{"compound": "La4NiPt3Si4", "space_group": "C2", "system": "1 GPa", "method": "r2SCAN+rVV10+SOC", "DOS near EF (about ±0.4 eV) [states/eV per atom]": 0.637}
{"compound": "D019 Fe3Ga", "space_group": "P6_3/mmc", "system": "biaxial ε∥ = +0.8%, (10-10) plane", "method": "HSE06", "calculated Eg [eV]": 0.00}
{"compound": "CdZn4S3Te2", "space_group": "Imm2", "method": "Stillinger-Weber (force field)", "bulk modulus B0 [GPa]": 80}
{"compound": "Nb5Ru", "space_group": "P4/mmm", "system": "+1.6% uniaxial deformation along [100], cell otherwise fixed", "method": "LDA", "DOS near EF (about ±0.2 eV) [states/eV per atom]": 0.813}
{"compound": "wurtzite BP", "system": "biaxial ε∥ = +0.75%, (11-20) plane", "method": "DD-r2SCANH", "calculated Eg [eV]": 1.74, "experimental value": "unstrained BP (adamantine, F-43m): band gap 2.0 eV (300 K)"}
{"compound": "MgHgZn2Se4", "space_group": "P3m1", "method": "PBEsol", "lowest ω_opt(Γ) (< 0 if imaginary) [1/cm]": 26.06}
{"compound": "HgB2Si8N8", "space_group": "P-3m1", "method": "optPBE-vdW", "formation energy from the elements [eV atom⁻¹]": 1.10}
{"compound": "MgZn4SeTe4", "space_group": "R3m", "system": "2 GPa", "method": "PBEsol", "lowest ω_opt(Γ) (< 0 if imaginary) [1/cm]": 23.41}
{"compound": "Sc2ZrN3", "space_group": "Immm", "system": "-1% uniaxial strain parallel to [010]", "method": "HSE12s", "lowest ω_opt(Γ) (< 0 if imaginary) [1/cm]": 222.7}
{"compound": "ordered Sn0.5Si0.125Ge0.375", "space_group": "Cm", "system": "+1% uniaxial strain parallel to [001]", "method": "PBEsol+D3(BJ)", "mean atomic volume [Å³/atom]": 28.0}
{"compound": "CaMgSi2N4", "space_group": "I-4", "method": "HLE17", "calculated Eg [eV]": 4.31}
{"compound": "B2 NiAl", "space_group": "Pm-3m", "method": "mBEEF", "DOS near EF (about ±0.2 eV) [states/eV per atom]": 0.394, "avg. Fermi velocity vF [10⁵ m/s]": 7.333}
{"compound": "GaAlTe3", "space_group": "Cmc21", "method": "SCAN+rVV10", "calculated Eg [eV]": 0.97}
{"compound": "Cd4HgSSe4", "space_group": "R3m", "system": "biaxial ε∥ = +1.6%, (0001) plane", "method": "r2SCAN+D4+SOC", "mean atomic volume [Å³/atom]": 28.3}
{"compound": "CoNiAl5", "space_group": "Cm", "method": "MACE-MPA-0 (machine-learned potential)", "shear modulus (VRH average) [GPa]": 30.94, "E_Hill [GPa]": 85.10, "VRH Poisson's ratio": 0.375, "polycrystalline longitudinal elastic wave velocity vl [km s⁻¹]": 5.982, "vt (polycrystal) [km s⁻¹]": 2.672, "Debye temperature from elastic wave velocities [K]": 373.9}
{"compound": "AlSnTe3", "space_group": "P-31m", "system": "(0001)-plane biaxial strain: +2%, cell clamped out of plane", "method": "RS-DDH", "calculated minimum direct band gap [eV]": 1.082}
{"compound": "Sc6BCSn2", "space_group": "Fm-3m", "method": "PBEsol", "polycrystalline longitudinal elastic wave velocity vl [km s⁻¹]": 6.641, "vt (polycrystal) [km s⁻¹]": 4.154, "Debye temperature from elastic wave velocities [K]": 512.8}
{"compound": "Ni2AgSb", "space_group": "Fm-3m", "method": "LDA", "formation energy from the elements [eV atom⁻¹]": -0.04}
{"compound": "MgSrCu2", "space_group": "P6_3/mmc", "system": "in the unit cell of MgLaCu2", "method": "HSE06", "DOS near EF (about ±0.2 eV) [states/eV per atom]": 0.371}
{"compound": "MgZn3S2Te2", "space_group": "C2", "system": "-0.8% uniaxial strain parallel to [100]", "method": "PBEsol", "lowest ω_opt(Γ) (< 0 if imaginary) [1/cm]": 63.94}
{"compound": "chalcopyrite AgGaS2", "space_group": "I-42d", "system": "-0.75% uniaxial strain along [001]", "method": "PBEsol", "E_strain [meV atom⁻¹]": 0.132, "σ (uniaxial, tension positive) [GPa]": -0.268}
{"compound": "RbCsAg3AuAs2", "space_group": "Cm", "method": "PBEsol", "bulk modulus B0 [GPa]": 30}
{"compound": "ordered Cs0.25K0.75Cl", "space_group": "Cmmm", "system": "biaxial ε∥ = +3%, (010) plane", "method": "PBEsol", "lowest ω_opt(Γ) (< 0 if imaginary) [1/cm]": 44.21}
{"compound": "Hf3TaN4", "space_group": "P4/mmm", "method": "HSE06", "formation energy from the elements [eV atom⁻¹]": -1.55}